Computed values

r2SCAN meta-GGA run on (102)-oriented CaHfPt2 surface in P4/mmm, tetragonal, top layer Pt, then CaHf finished: E_surf = 1.3 J/m^2
r2SCAN meta-GGA run on (101)-oriented BaMgZn2Al surface in I-4m2, tetragonal, top layer Mg, then Zn finished: vacuum work function = 3.5 eV
r2SCAN meta-GGA run on LiBa2ReN4 in P21/m, (001) surface, ending in Ba over LiN finished: E_surf = 0.7 J/m^2
r2SCAN meta-GGA run on Ba2CaPd3O6 in Fmmm, (010) surface, ending in half a plane of Ba over Ba finished: Ba surface-atom displacement along the outward normal, referenced to the slab center = -0.23 Å
r2SCAN meta-GGA run on (10-10)-oriented anti-CdI2-type Ti2O surface in P-3m1, trigonal, top layer O, then Ti finished: vacuum work function = 4.6 eV
HSE06 hybrid DFT run on SrTiO3 in I4/mcm, P migration by the interstitial mechanism, tetragonal, charge +5 finished: barrier to long-range migration in three dimensions = 2.53 eV
r2SCAN meta-GGA run on TmNi4Cd in F-43m, (111) surface, ending in 3 Ni over Tm finished: vacuum work function = 4.8 eV
HSE06 hybrid DFT run on wolframite-type ScNbO4 in P2/c, interstitial Sc finished: (+3/+2) level relative to the valence band maximum = 3.54 eV, (+3/+2) level's depth below the conduction band minimum = 1.67 eV, (+2/+1) level relative to the valence band maximum = 3.99 eV, (+2/+1) level's depth below the conduction band minimum = 1.22 eV, (+1/0) level relative to the valence band maximum = 4.42 eV, donor ionization energy (+1/0) = 0.79 eV
r2SCAN meta-GGA run on (10-10)-oriented WFe2 surface in P63/mmc, hexagonal, top layer W2Fe, then 2 Fe finished: W surface-atom displacement along the outward normal, referenced to the slab center = -0.32 Å, Fe surface-atom displacement along the outward normal, referenced to the slab center = 0.16 Å
r²SCAN with HSE06 band edges run on Cu4Zr7S16 in R3m, N on S's site, site 3a at 0 0 0.43 finished: acceptor ionization energy (0/-1) = 0.02 eV, (0/-1) level's depth below the conduction band minimum = 1.07 eV
r²SCAN with HSE06 band edges run on LiAsF6 in R-3, rhombohedral, point defect H_i, Δμ at the growth limit of lowest defect ΔHf finished: defect formation energy of the +1 charge state for EF at the valence band edge = -3.58 eV, defect formation energy of the 0 charge state for EF at the valence band edge = 2.01 eV, defect formation energy of the -1 charge state for EF at the valence band edge = 8.04 eV
r2SCAN meta-GGA run on ZnIr2S4 in Fd-3m, (110) surface, ending in S over Ir finished: vacuum work function = 5.6 eV